[MACE-MPA-0 (machine-learned potential)] tetragonal RuCaO4 (I41/amd): average volume per atom = 15.3 Å3/atom
[TM] tetragonal Ag4Mo (I4/mmm) (remark: doubtful: it includes the strain energy of another functional's geometry): E_f = 0.24 eV per atom
[PET-OMat-S (machine-learned potential)] monoclinic Au3Ba6Sb2As (C2/c): polycrystalline transverse sound velocity = 1.474 km/s, θ_D from elastic constants = 149.8 K
[r2SCAN] ilmenite-type CuVO3 (R-3), +4.5% uniaxial strain along [0001], other dimensions held: avg. NN distance r_NN = 1.835 angstrom, min. O–1NN distance = 1.778 angstrom, largest O–ligand distance in the first coordination shell = 2.314 angstrom
[HSE06] trigonal NiPd2 (P-3m1): theoretical bandgap = 0.00 eV
[HSE06] Ni2PtAl3 (P3m1), -0.5% biaxial strain in the (10-10) plane: average volume per atom = 13.4 Å3/atom
[PBEsol] orthorhombic Ga6Co5V (Immm): average volume per atom = 11.9 Å3/atom
[PBEsol] Cs4Rb2SbP (P-6m2): E_f = -0.29 eV per atom